At the r2SCAN level, ZnSr<sub>2</sub>O<sub>2</sub>Br<sub>2</sub> (C2/m) (remark: without LO-TO splitting) shows a top optical phonon of 696 cm-1. At the PBEsol level, Ga<sub>4</sub>Ni<sub>2</sub>Y (I4/mmm) (remark: without LO-TO splitting) shows a top optical phonon of 266 cm-1. According to r²SCAN+D3(BJ)-ATM, TiAgRbF<sub>6</sub> (P312) (lattice parameters set to KAgTiF<sub>6</sub> values) (remark: without LO-TO splitting) has a top optical phonon of 607 cm-1. At the r2SCAN level, CsCl2 (C2/m) (on the lattice of CsBr2) (remark: without LO-TO splitting) shows a top optical phonon of 367 cm-1. At the r2SCAN level, chalcopyrite AlAgS<sub>2</sub> (I-42d) (ε<sub>biax</sub> = +2.4% in the (110) plane, all other strains zero) (remark: without LO-TO splitting) shows a top optical phonon of 415 cm-1. At the MACE-MPA-0 (machine-learned potential) level, MgRb<sub>2</sub>SiSe<sub>4</sub> (I-42m) (remark: without LO-TO splitting) shows a top optical phonon of 391 cm-1. At the r2SCAN level, Ga<sub>6</sub>BAs<sub>7</sub> (R3m) (lattice parameters set to Al<sub>6</sub>BAs<sub>7</sub> values) (remark: without LO-TO splitting) shows a top optical phonon of 629 cm-1. According to PET-OMat-S (machine-learned potential), MoCo<sub>2</sub>Si<sub>3</sub> (P-4m2) (remark: without LO-TO splitting) has a top optical phonon of 377 cm-1. At the r2SCAN level, Al<sub>5</sub>In<sub>2</sub>As<sub>4</sub>Sb<sub>3</sub> (R3m) (remark: without LO-TO splitting) shows a top optical phonon of 369 cm-1. At the HSE06 level, SnMnZn (P4/nmm) (remark: not the ground state; without LO-TO splitting) shows a top optical phonon of 201 cm-1. According to SevenNet-l3i5 (machine-learned potential), GaInSc<sub>4</sub>C<sub>2</sub> (P-6m2) (remark: without LO-TO splitting) has a top optical phonon of 545 cm-1. According to PET-OMat-S (machine-learned potential), In<sub>2</sub>AsN (P4/mmm) (pressurized to 4 GPa) (remark: without LO-TO splitting) has a top optical phonon of 258 cm-1.